Within RPBE, the asymmetric 33.6° grain boundary (-2 -13 5)/(-3 -3 2) (Σ33) in bcc W (remark: not checked against measurements) is found to have an E_GB of 2.4 J/m^2.